Computed values

compound; space group; case; functional; result
hexagonal Al₂Fe₃Ge; P6₃/mmc; neutral vacant aluminum site, Al-rich; r²SCAN; E_f (unrelaxed) 2.94 eV
rhombohedral Sr₆CaZrB₆O₁₈; R3̄; neutral vacant calcium site, Ca-rich; r²SCAN; E_f (unrelaxed) 11.64 eV
Mo₂Zr Laves phase; -; neutral vacant zirconium site, Zr-rich; r²SCAN; E_f (unrelaxed) 5.77 eV
zircon VScO₄; -; neutral vacant oxygen site, O-rich; r²SCAN; "E_f (unrelaxed) 5.73 eV; ΔM_net 0.0 μ_B"
AlCr₄B₆ MAB phase; -; neutral vacant aluminum site, Al-rich; r²SCAN; E_f (unrelaxed) 3.17 eV
Cu2CdGeTe4; I-42m; neutral Ge vacancy, Ge-rich; r2SCAN+rVV10; E_f (unrelaxed) 2.11 eV
orthorhombic TiY₂O₅; -; neutral vacant titanium site, Ti-rich; r²SCAN; "E_f (unrelaxed) 16.57 eV; ΔM_net 2 μ_B"
monoclinic SnTi₉O₂₀; C2/m; neutral vacant titanium site, Wyckoff position 4i (0.4, 0, 0.91), Ti-rich limit; r²SCAN; "E_f (unrelaxed) 17.48 eV; ΔM_net 2 μ_B"
rutile SnO₂; P4₂/mnm; neutral vacant tin site, Sn-rich; r²SCAN; "E_f (unrelaxed) 13.70 eV; ΔM_net 2 μ_B"
spinel Mg₂GeO₄; -; neutral vacant germanium site, Ge-rich; r²SCAN; "E_f (unrelaxed) 13.73 eV; ΔM_net 2 μ_B"
tetragonal Al₂Pt₅Y; I4/mmm; neutral vacant yttrium site, Y-rich; r²SCAN; E_f (unrelaxed) 5.15 eV
tetragonal BeAg₂SiTe₄; I4̄; neutral vacant silicon site, Si-rich; r2SCAN+rVV10; E_f (unrelaxed) 2.91 eV
double perovskite RuHoBa₂O₆; -; neutral vacant ruthenium site, Ru-rich; r²SCAN; E_f (unrelaxed) 12.70 eV
Ru2CrSn; Fm-3m; neutral Sn vacancy, Sn-rich; r²SCAN; E_f (unrelaxed) 5.04 eV
BaSnSi3O9; P-6c2; neutral Si vacancy, Si-rich; r²SCAN; "E_f (unrelaxed) 16.15 eV; ΔM_net 2 μ_B"